Simulation summary

Crystal, Space group, Case, Method, Remark, Result
ordered Ga0.375Al0.625P0.875As0.125, "R3m, No. 160", +1.5% (0001) biaxial strain, MACE-MPA-0 (machine-learned potential), -, strain-induced change in total energy 5.375 meV atom⁻¹; average in-plane stress (tensile positive) 2.674 GPa
Ca6In2O, "Fm-3m, No. 225", "(110) biaxial strain, ε_∥ = +2%, ε_⊥ = 0", SevenNet-0 (machine-learned potential), -, strain-induced change in total energy 5.161 meV atom⁻¹; average in-plane stress (tensile positive) 1.389 GPa
Ru3Al2Si, Cmmm, +4.5% biaxial strain in the (100) plane, MACE-MPA-0 (machine-learned potential), -, strain-induced change in total energy 59.86 meV atom⁻¹; average in-plane stress (tensile positive) 14.20 GPa
MnCoNi14, "Amm2, No. 38", "ε = -3.6% along [010], all other strain components zero", PET-OMat-S (machine-learned potential), -, strain-induced change in total energy 15.78 meV atom⁻¹; stress along the uniaxial loading direction (positive for tension) -13.42 GPa
ordered Ba0.75Sr0.25PdTe, "C2, No. 5", +0.75% (010) biaxial strain, PBEsol, -, strain-induced change in total energy 0.745 meV atom⁻¹; average in-plane stress (tensile positive) 0.686 GPa
selenium dioxide, "Pmc21, No. 26", "(010) biaxial strain, ε_∥ = +2%, ε_⊥ = 0", CHGNet 0.3.0+D3(BJ) (machine-learned potential), doubtful: it relaxed to a cell whose proportions differ from the given one's by over 8%, strain-induced change in total energy 2.808 meV atom⁻¹; average in-plane stress (tensile positive) 1.297 GPa
La2NiSb, Pnma, -1% uniaxial strain along [001], PET-OMat-S (machine-learned potential), -, strain-induced change in total energy 0.390 meV atom⁻¹; stress along the uniaxial loading direction (positive for tension) -0.443 GPa
CH3N3O2S, "P-1, No. 2", +1% strain applied along the [001] axis, r2SCAN+D3(BJ), -, strain-induced change in total energy -0.003 meV atom⁻¹; stress along the uniaxial loading direction (positive for tension) 0.057 GPa
α-boron oxide, "P3121, No. 152", +1.5% strain applied along the [0001] axis, MACE-MPA-0 (machine-learned potential), -, strain-induced change in total energy 0.163 meV atom⁻¹; stress along the uniaxial loading direction (positive for tension) 0.344 GPa
SrAuIn, Pnma, "+2.25% biaxial strain in the (001) plane, other dimensions held", PET-OMat-S (machine-learned potential), -, strain-induced change in total energy 7.825 meV atom⁻¹; average in-plane stress (tensile positive) 1.940 GPa
MoCrPt6, "P4/mmm, No. 123", +2% (100) biaxial strain, MACE-MPA-0 (machine-learned potential), -, strain-induced change in total energy 11.92 meV atom⁻¹; average in-plane stress (tensile positive) 5.880 GPa
C10H10F6ClN2P, "C2/m, No. 12", +4.5% [100]/[010] shear strain, r2SCAN+rVV10, -, strain-induced change in total energy 0.105 meV atom⁻¹; τ_shear 0.068 GPa
WMo6, "C2/m, No. 12", +0.8% (001) biaxial strain, PET-OMat-S (machine-learned potential), -, strain-induced change in total energy 2.499 meV atom⁻¹; average in-plane stress (tensile positive) 3.130 GPa
Ba2WO5, "Pnma, No. 62", +1% (001) biaxial strain, PBEsol, -, strain-induced change in total energy 1.198 meV atom⁻¹; average in-plane stress (tensile positive) 1.471 GPa
Ru3OsTe4Se4, "C2/m, No. 12", +1.5% strain applied along the [100] axis, MACE-MPA-0 (machine-learned potential), -, strain-induced change in total energy 1.491 meV atom⁻¹; stress along the uniaxial loading direction (positive for tension) 1.478 GPa
FeZn13, "C2/m, No. 12", +2.4% (001) biaxial strain, r2SCAN, doubtful, strain-induced change in total energy 8.717 meV atom⁻¹
2H-tungsten disulfide, -, +2.4% [1-100]/[0001] shear strain, MACE-MPA-0+D3(BJ) (machine-learned potential), -, strain-induced change in total energy 0.505 meV atom⁻¹; τ_shear 0.390 GPa
Zr4N3, Cmmm, -2.4% biaxial strain in the (001) plane, PET-OMAD-S (machine-learned potential), -, strain-induced change in total energy 17.68 meV atom⁻¹; average in-plane stress (tensile positive) -9.061 GPa
Pb2YNbO6, "C2/m, No. 12", +0.8% (001) biaxial strain, PBEsol, -, strain-induced change in total energy 1.025 meV atom⁻¹; average in-plane stress (tensile positive) 1.548 GPa
ordered ScTe0.75Se0.25, "Cmmm, No. 65", +2.4% strain applied along the [100] axis, PET-MAD-S 1.6 (machine-learned potential), -, strain-induced change in total energy 2.961 meV atom⁻¹; stress along the uniaxial loading direction (positive for tension) 1.675 GPa
RbYbSe2, "R-3m, No. 166", "(0001) biaxial strain, ε_∥ = +1%, ε_⊥ = 0", OFR2, 4f levels left out, strain-induced change in total energy 1.781 meV atom⁻¹; average in-plane stress (tensile positive) 1.017 GPa
Sn7S2Se2Te3, R-3m, "+2.4% biaxial strain in the (0001) plane, other dimensions held", SG4, -, strain-induced change in total energy 11.34 meV atom⁻¹; average in-plane stress (tensile positive) 2.704 GPa
BaCuBiS3, "P21/m, No. 11", -0.75% strain applied along the [010] axis, r2SCAN, -, strain-induced change in total energy 0.419 meV atom⁻¹; stress along the uniaxial loading direction (positive for tension) -0.651 GPa
PdNiIn2Bi, "P3m1, No. 156", +1.5% (10-10) biaxial strain, PBEsol, doubtful, strain-induced change in total energy 1.825 meV atom⁻¹
HfSnPt2Se8, "P2/m, No. 10", -0.75% (001) biaxial strain, r2SCAN+rVV10, -, strain-induced change in total energy 1.239 meV atom⁻¹; average in-plane stress (tensile positive) -1.074 GPa
Cr3Re4, I4/mmm, +1.5% shear strain between [100] and [001], MACE-MPA-0 (machine-learned potential), -, strain-induced change in total energy 1.104 meV atom⁻¹; τ_shear 1.740 GPa
BeCd3S4, "I-42m, No. 121", +2% strain applied along the [110] axis, PET-OMAD-S (machine-learned potential), -, strain-induced change in total energy 1.818 meV atom⁻¹; stress along the uniaxial loading direction (positive for tension) 1.357 GPa
Ti3NiS6, "R-3, No. 148", "(0001) biaxial strain, ε_∥ = +1.6%, ε_⊥ = 0", GFN1-xTB (tight binding), doubtful: it relaxed to a cell whose proportions differ from the given one's by over 8%, strain-induced change in total energy 5.132 meV atom⁻¹; average in-plane stress (tensile positive) 2.177 GPa
ordered ZnS0.5Se0.25Te0.25, "P3m1, No. 156", "ε = +2% along [0001], all other strain components zero", SevenNet-0+D3(BJ) (machine-learned potential), -, strain-induced change in total energy 2.954 meV atom⁻¹; stress along the uniaxial loading direction (positive for tension) 2.080 GPa
laitakarite (Bi4Se3), R-3m, "+2.4% uniaxial strain along [11-20], other dimensions held", PET-MAD-S 1.6+D3(BJ) (machine-learned potential), -, strain-induced change in total energy 3.529 meV atom⁻¹; stress along the uniaxial loading direction (positive for tension) 1.488 GPa
K2TlPO4, "Imm2, No. 44", "(001) biaxial strain, ε_∥ = +1.5%, ε_⊥ = 0", MACE-MPA-0 (machine-learned potential), -, strain-induced change in total energy 2.003 meV atom⁻¹; average in-plane stress (tensile positive) 1.123 GPa
Mg6SnSiNF, "F-43m, No. 216", -1.6% strain applied along the [111] axis, HSE06, -, strain-induced change in total energy 1.556 meV atom⁻¹; stress along the uniaxial loading direction (positive for tension) -1.938 GPa